Computed values

first intermediate in the aqueous cleavage of the Si-Si bond of SiHF2-SiH3 (a cluster model of silicon) by F⁻, 3 further explicit waters, etchant at 1 mol/L, associative path; at this point: adduct by ωB97M-V/SMD//B3LYP-D4 => Si-Si Wiberg bond order (bond to the leaving group) 0.92, intrinsic atomic orbital charge on the central Si 1.36 e, intrinsic atomic orbital charge on the leaving Si 0.28 e
wurtzite-structure AlN alloyed with La at 8.33% cation-site occupancy, La atoms filling entire columns along c, variable-cell relaxation to zero stress, Al44La4N48 supercell, single-domain state by DFT (LDA) (remark: not checked against measurements) => elastic constant C11 335 GPa, elastic constant C12 141 GPa, elastic constant C13 102 GPa, elastic constant C33 380 GPa, elastic constant C44 92 GPa
initially bare α-Al2O3(0001), after adsorbing 10.2 HCl per nm², removal of one surface atom as AlCl3(g), 1.37 nm² cell by rev-vdW-DF2//r²SCAN+rVV10 (remark: not checked against measurements; a rebuilt layer, which a real surface needn't reach; an upper bound) => removal energy (at the easiest site found, with any ligands taken from the surface) 1.09 eV
P_B defect in a freestanding h-BN monolayer by r²SCAN+rVV10 with spin–orbit coupling (remark: the conduction band edge is a weakly bound state; such values missed their lab check) => transition level below conduction band (+1/0) 5.12 eV
hydroxylated α-cristobalite SiO2(101) surface with a single-silanol density of 4.9 OH/nm², etch step (*O)2ZrF2 + HF(g) → (*O)ZrF3···*OH (HF adding across the Zr-O back bond; once the site has reacted with 1 HF; Zr in place of the reacting Si atom; the site also has a dative bond to *OH), 1.63 nm² supercell by transition-state theory on ωB97M-V//r²SCAN+rVV10 (remark: r2SCAN+rVV10 missed its lab check on barriers) => log10 of the rate of crossing the barrier in s⁻¹ (from the gas at 1 Torr, per free site, 600 °C) 4.7, log10 of the rate constant of crossing the barrier in s⁻¹ (from the adsorbed state, 25 °C) 9.8, log10 of the rate constant of crossing the barrier in s⁻¹ (from the adsorbed state, 250 °C) 11.3, log10 of the rate constant of crossing the barrier in s⁻¹ (from the adsorbed state, 600 °C) 12.1
amorphous SiCN:H dielectric whose H atomic fraction is 21% (represented by Si46N32C26H28), reaction Si-N + H2O → Si-OH + H-N of one molecule with one Si-N bond, scission of a representative 1.79 Å bond, with 4 N around the attacked silicon and 3 Si around the leaving nitrogen, whose other bonds lie 115° and 124° from it by PBE0-D3(BJ) on r²SCAN+rVV10 geometries (remark: the same calculation in r2SCAN+rVV10 missed its lab check on reaction energies; the glass is a bond-switching model; this glass's gap and easiest reactions may be those of defects) => reaction energy (from the free gas and the empty glass, negative if favourable) 1.33 eV
m-hafnium oxide, interstitial tungsten, charge +3, spin 1/2, about C1 symmetry, nucleus: O with 1 W at 2.05 Å and 3 Hf at 2.17 to 2.19 Å, 2.05 Å from the atom with the most spin by r²SCAN on HSE06 geometries (remark: the sign means little, as η is near 1) => quadrupole coupling eQVzz/h of ¹⁷O 2.99 MHz
layer of adsorbed CHC on the Si-terminated IrSi(011) slab (axes labelled so that b < a < c), supercell area of 1.57 nm² by RPBE//rev-vdW-DF2 (remark: not checked against measurements; the surface itself rearranges; a forced packing, past saturation) => mean formation energy per adsorbate (12.7 per nm², against CH4(g) and H2(g)) 4.90 eV
Si in Fd-3m, ordered alloy with Ge on 1 of 32 Si sites, neutral Si31Ge cell of symmetry I-43m, in shear on (111) along [11-2], other stresses relaxed by DFT-r2SCAN => true shear stress (at 21% shear strain) 8.12 GPa, true shear stress (at 24.5% shear strain) 8.55 GPa, true shear stress (at 28% shear strain) 8.92 GPa, true shear stress (at 31.5% shear strain) 9.16 GPa, true shear stress (at 33.2% shear strain) 9.14 GPa, true shear stress (at 34.1% shear strain) 9.10 GPa
dissociation of adsorbed SiFCH3 into adsorbed CH3 and SiF on the Si-terminated CoSi2(111) surface by harmonic transition-state theory on RPBE//rev-vdW-DF2 => log10 of the forward rate constant in s⁻¹ (200 °C) -2.6, log10 of the forward rate constant in s⁻¹ (300 °C) 0.1, log10 of the forward rate constant in s⁻¹ (400 °C) 1.9, log10 of the backward rate constant in s⁻¹ (300 °C, per site at unit coverages) 1.0
β-brass (CuZn), r²SCAN geometry by LAK + Boltzmann transport with a constant mean free path (remark: the same calculation in r2SCAN missed its lab check) => apparent carrier density from the size of the mean Hall coefficient at 295 K 13.2 ×10²² cm⁻³, Hall mobility at 295 K per nm of mean free path 0.658 cm²/(V s)
SiHF* dissociation to SiH* + F* over the Ru/Si-terminated CsCl-type RuSi(110) slab by harmonic transition-state theory on RPBE//rev-vdW-DF2 (remark: the saddle has no imaginary mode on a rigid slab) => log10 of the forward rate constant in s⁻¹ (200 °C) 4.2, log10 of the forward rate constant in s⁻¹ (300 °C) 5.6, log10 of the forward rate constant in s⁻¹ (400 °C) 6.6, log10 of the backward rate constant in s⁻¹ (300 °C, per site at unit coverages) 12.2